When an intermetallic Ti2MoFe(3 1 1) slab [Fm-3m] is calculated with r2SCAN, the work function Φ is 3.6 eV. We ran r2SCAN on the (0 1 0) surface plane of europium zinc vanadium oxide (EuZn7V16O48) [C2/m] and found that its work function Φ is 5.2 eV. When a cubic perovskite YRh3B(1 1 0) slab is calculated with PBEsol, the work function Φ is 4.2 eV. When a B33 nitinol(1 3 0) slab (no spin) is calculated with r2SCAN, the work function Φ is 3.9 eV. When an intermetallic LiTa4Os5(0 0 1) slab [C2/m] is calculated with r2SCAN, the work function Φ is 4.4 eV. When an intermetallic Y2RuIr(1 0 1) slab [P4/mmm] is calculated with r2SCAN, the work function Φ is 3.0 eV. When a Hf3GeSi5(0 2 1) slab [Cmcm] is calculated with r2SCAN, the work function Φ is 4.8 eV. When the (11-26) surface of MnTi3Te6 [R-3] is calculated with r2SCAN, the work function Φ is 4.8 eV.